Simulation summary

| Compound | Symmetry | Method | Result |
|---|---|---|---|
| KNiH9C2O10 | P-1 | r²SCAN+U | N_V (300 K) 7.6e+19 cm^-3; energy separation to the next valence band of the same spin 0.47 eV; ΔE to VB top of opposite spin 0.47 eV |
| VRuP2 | Pmc21 | r2SCAN meta-GGA | shear elastic modulus 113 GPa; modulus of elasticity in tension 280 GPa; Poisson coefficient 0.24; D_calc 6.60 g/cc; bulk modulus B 175 GPa; universal anisotropy index A^U 0.36 |
| VFe4Rh | F-43m | r2SCAN meta-GGA | minimum Fe–Fe interatomic distance 2.38 Å; Fe–Rh nearest-neighbor distance 2.79 Å; V–Fe nearest-neighbor distance 2.79 Å |
| potassium strontium niobium fluoride K2SrNb6F18 | R-3, No. 148 | r²SCAN shifted to the HSE06 gap | ordinary refractive index at 589 nm 3.27; refractive index n_c at 589 nm 3.52 |
| C4H6Cl2N2OV | P-1, No. 2 | r²SCAN+rVV10 | zz component of the V electric-field-gradient tensor in its principal axis system -3.05 ×10²¹ V/m²; asymmetry parameter of the electric field gradient at V 0.71; abs(C_Q) for V 3.84 MHz; highest NQR transition frequency for V 0.779 MHz; zz component of the O electric-field-gradient tensor in its principal axis system -3.71 ×10²¹ V/m²; asymmetry parameter of the electric field gradient at O 0.52 |
| LiAlGeS4 | I-4, No. 82 | r2SCAN meta-GGA | zz component of the Li electric-field-gradient tensor in its principal axis system 0.103 ×10²¹ V/m²; asymmetry parameter of the electric field gradient at Li 0.00; abs(C_Q) for Li 0.100 MHz; highest NQR transition frequency for Li 0.050 MHz; zz component of the Al electric-field-gradient tensor in its principal axis system 0.54 ×10²¹ V/m²; asymmetry parameter of the electric field gradient at Al 0.00 |
| TbRh2B2C | I4/mmm, No. 139 | r2SCAN meta-GGA | average QTAIM charge of Tb 1.83 e; average QTAIM charge of Rh -0.49 e; average QTAIM charge of B 0.77 e; average QTAIM charge of C -2.40 e |
| MgRu2Si | Fm-3m | r2SCAN meta-GGA | mean Mg Bader volume 4.5 Å^3; mean Ru Bader volume 18.1 Å^3; mean Si Bader volume 12.0 Å^3 |
| C14H11O4Rb | C2/c | HSE06 hybrid DFT | theoretical bandgap energy 4.61 eV |
| Al3(PO4)2F3·7H2O | P-1 | r²SCAN+rVV10 | 3p orbital population per Al atom (occupied states) 0.7; centre of gravity of the occupied Al 3p states with respect to the top of the valence band -5.14 eV; 1s orbital population per H atom (occupied states) 0.4; centre of gravity of the occupied H 1s states with respect to the top of the valence band -7.01 eV; 3p orbital population per P atom (occupied states) 1.1; centre of gravity of the occupied P 3p states with respect to the top of the valence band -4.98 eV |
| Mg3CoO4 | Cmmm | r²SCAN+U | Mg–O nearest-neighbor distance 2.09 Å; Co–O nearest-neighbor distance 2.13 Å |
| MnVSb2O8 | Cmmm, No. 65 | r²SCAN+SOC | magnetic anisotropy constant K 0.97 MJ/m³; magnetocrystalline anisotropy (MCA) 0.41 meV per magnetic atom |